crystal, system, theory, remark, energy cost of releasing the etch product from the surface into the gas phase [eV]
m-ZrO2(-111) fluorinated to 18.0 F per nm², "reaction Zr(OiPr)2* + 2 F* → Zr vacancy + ZrF2(OiPr)2(g) at a top Zr atom (originally bonded to 6 F; already out on the surface, 6.4 Å from its lattice site), on a reconstructed surface, cell area 1.33 nm²", ωB97M-V//r²SCAN+rVV10, "not checked against measurements; includes a rearrangement of the surface; the last uptake includes an O atom's return to its site; the surface has many rebuilt forms, and lower ones may exist; the surface is metastable, as it has a lower form", 3.43